Calculated properties

crystal; space group; functional; net magnetic moment μ [μB/atom]
Nb5FeB2; I4/mcm, No. 140; DFT-r2SCAN; 0.00
Fe4NiAl8; I-42m; DFT-r2SCAN; 0.00
Zr5GaGe3; Cmcm, No. 63; DFT-r2SCAN; 0.00
GaCrS2; R3m, No. 160; r2SCAN+rVV10; 0.76